Simulation summary

PBEsol predicts that Al4P3As (P-4m2) has a transverse speed of sound in a polycrystal of 4.037 km/s and an elastic Debye temperature of 484.8 K.

HSE12s predicts that Hf6NiAl2 (P-62m) has a density of states within about 0.2 eV of the Fermi level of 0.653 states/eV per atom.

PBEsol predicts that Cd4SnTe5 (R3m) has a mean electron mass of 0.14 m_e.

PBEsol gives RbAgZnS2 (C2/c) a hole mass (harmonic mean over directions) of 0.371 m_e, a shear modulus (Hill average) of 12.82 GPa, a Young's modulus (Hill average) of 35.18 GPa, a Poisson's ratio (Hill average) of 0.372 and a longitudinal speed of sound in a polycrystal of 3.682 km/s.